First-principles data

When volume diffusion of N in BCC W is calculated with RPBE (remark: the same calculation in r2SCAN missed its lab check), the migration energy of the N interstitial is 0.68 eV.